Ni3Ge2 in R-3m, #166 was studied in PBEsol (remark: without LO-TO splitting), where its maximum zone-center phonon frequency (no LO-TO splitting) equals 356 cm-1.
Within SevenNet-l3i5 (machine-learned potential), SnLiRbF6 in P312, #149 (remark: without LO-TO splitting) is found to have a maximum zone-center phonon frequency (no LO-TO splitting) of 513 cm-1.